Computed values

With rev-vdW-DF2, we obtain for the elementary step Al(C$_{2}$H$_{5}$)$_{3}$Cl* + Rh(PF$_{3}$)$_{2}$* → Al(C$_{2}$H$_{5}$)$_{2}$Cl* + Rh(C$_{2}$H$_{5}$)(PF$_{3}$)$_{2}$* on Al/Rh-terminated RhAl(110) (remark: this method puts whole depositions too far uphill) a ΔE$_{r}$ (each adsorbed species calculated separately) of -0.41 eV.

With optB88-vdW//r2SCAN+rVV10, we obtain for the reaction O-H* + SiH2I2 → O-SiH2I* + HI on non-crystalline SiO$_{2}$ with 4.1 surface OH groups per square nanometer (slab cell with a surface area of 1.45 nm²) (remark: not checked against measurements; one patch of a glass that a learned potential made; the slab has a lower form) a reaction energy to the adsorbed products, relative to the separated reactants of -0.81 eV, a reaction energy from the separated reactants to the separated products of -0.54 eV and a byproduct desorption energy, E$_{des}$ of 0.27 eV.

Calculations on the reaction [C2H5O]* + MoO2Cl2 → Cl* + [C2H5O]MoO2Cl at a full inhibitor layer of ethanol (bound by EtOH + OH* → C2H5O* + H2O; 4.7 per nm²) on non-crystalline Ta$_{2}$O$_{5}$ with 4.7 surface OH groups per square nanometer (slab cell with a surface area of 1.27 nm²) with optB88-vdW//r2SCAN+rVV10 (remark: not checked against measurements; one patch of a glass that a learned potential made; the slab has a lower form) yield a reaction energy from the separated reactants to the separated products of 0.16 eV.

With rev-vdW-DF2//r2SCAN+rVV10, we obtain for the reaction [C5HF6O2]* + MoO2Cl2 → Cl* + [C5HF6O2]MoO2Cl* at a full inhibitor layer of hexafluoroacetylacetone (enol) (bound by Hhfac → C5HO2F6* + ½ H2; 2.6 per nm²) on bare Mo(110) (1.54 nm² cell) (remark: not checked against measurements) a reaction energy to the adsorbed products, relative to the separated reactants of 0.85 eV.